{"compound": "AgTaHf", "space_group": "P4/nmm, #129", "method": "r²SCAN", "remark": "metallic, and in good metals electrons carry most of the heat", "electronic thermal conductivity by Wiedemann Franz at 300 K [W/(m K)]": 25, "bulk over shear modulus": 2.40, "longitudinal sound speed [km/s]": 4.05, "transverse sound speed [km/s]": 2.09, "mean sound speed [km/s]": 2.34, "Debye temperature [K]": 262, "minimum lattice thermal conductivity [W/(m K)]": 0.65}
{"compound": "PdSeS", "space_group": "C2/m, #12", "method": "r²SCAN", "mean Bader charge (Pd) [e]": 0.30, "mean Bader charge (Se) [e]": -0.09, "mean Bader charge (S) [e]": -0.21}
{"compound": "AgBa2TeO6", "space_group": "Fm-3m, #225", "method": "r²SCAN", "reflectance (450 nm) [%]": 7, "reflectance (550 nm) [%]": 1, "reflectance (633 nm) [%]": 30, "reflectance (650 nm) [%]": 30}
{"compound": "ZrOsP", "space_group": "Pnma", "method": "r²SCAN", "interband ε2 (0.5 eV)": 21, "interband ε2 (0.75 eV)": 21, "interband ε2 (1 eV)": 10, "interband ε2 (1.25 eV)": 14, "interband ε2 (1.5 eV)": 23, "interband ε2 (2 eV)": 23}